epsilon-TiH2 / rSCAN (remark: doubtful: it includes the strain energy of another functional's geometry) / energy difference ΔE with respect to the fluorite structure: -3.99 meV per atom